[DFT-HSE06] zircon-type ZrSiO4, substitutional Al impurity at the Si site, charge +1, spin 1, about C2 symmetry, nucleus: Si with 4 O at 1.62 to 1.63 Å, 3.28 Å from the atom with the most spin, mean of 2 alike (remark: a lower, rearranged state exists; the isotropic part lacks core polarization): ²⁹Si A-tensor principal component of least magnitude = 1.32 MHz, median-magnitude eigenvalue of A(²⁹Si) = 1.86 MHz, largest-magnitude principal value of the ²⁹Si hyperfine tensor = 2.05 MHz
[DFT-HSE06] diamond cubic Si in Fd-3m, S on Si's site next to Te on Si's site, charge +1, spin 1/2, about Cs symmetry, nucleus: Si with 1 S at 2.29 Å and 3 Si at 2.33 to 2.36 Å, 3.97 Å from the atom with the most spin (remark: probably depends on the cell's size; sensitive to the k-mesh; the isotropic part lacks core polarization): ²⁹Si A-tensor principal component of least magnitude = -12.1 MHz, median-magnitude eigenvalue of A(²⁹Si) = -12.4 MHz, largest-magnitude principal value of the ²⁹Si hyperfine tensor = -34.4 MHz
[DFT-HSE06] GaAs (gallium arsenide), substitutional O impurity at the As site complexed with a substitutional Si impurity at the Ga site, charge +1, spin 1/2, about C1 symmetry, nucleus: Si with 1 O at 1.62 Å and 3 As at 2.38 to 2.48 Å, part of the defect, 3.96 Å from the atom with the most spin (remark: this charge is never the stable one; rough, as it's sensitive to the k-mesh; the isotropic part lacks core polarization): ²⁹Si A-tensor principal component of least magnitude = 1.45 MHz, median-magnitude eigenvalue of A(²⁹Si) = 1.73 MHz, largest-magnitude principal value of the ²⁹Si hyperfine tensor = -3.33 MHz
[DFT-HSE06] zinc-blende Si0.5Ge0.5 in F-43m, substitutional P impurity at the Ge site complexed with O in an interstitial position, an ordered alloy, charge 0, spin 1/2, about Cs symmetry, nucleus: Si with 4 Ge at 2.40 to 2.41 Å, 5.98 Å from the atom with the most spin, mean of 2 alike (remark: this charge is never the stable one; probably depends on the cell's size; sensitive to the k-mesh; the isotropic part lacks core polarization): ²⁹Si A-tensor principal component of least magnitude = -27.2 MHz, median-magnitude eigenvalue of A(²⁹Si) = -28.6 MHz, largest-magnitude principal value of the ²⁹Si hyperfine tensor = -31.4 MHz
[DFT-HSE06] 4H-SiC in P63mc, Mg on Si's site next to vanadium (V, which isn't a vacancy) on Si's site, 4H polytype, charge -2, spin 1/2, on the quasi-cubic site of Si and the quasi-cubic site of Si, about C1 symmetry, nucleus: Si with 4 C at 1.85 to 1.89 Å, 3.1 Å from the atom with the most spin (remark: the isotropic part lacks core polarization): ²⁹Si A-tensor principal component of least magnitude = -23.0 MHz, median-magnitude eigenvalue of A(²⁹Si) = -23.4 MHz, largest-magnitude principal value of the ²⁹Si hyperfine tensor = -27.7 MHz
[DFT-HSE06] h-BN, substitutional Al impurity at the B site complexed with a substitutional Si impurity at the B site, at the measured lattice, charge 0, spin 1/2, about C1 symmetry, nucleus: Si with 3 N at 1.68 to 1.71 Å, part of the defect and with the most spin (remark: the isotropic part lacks core polarization): ²⁹Si A-tensor principal component of least magnitude = -709 MHz, median-magnitude eigenvalue of A(²⁹Si) = -710 MHz, largest-magnitude principal value of the ²⁹Si hyperfine tensor = -888 MHz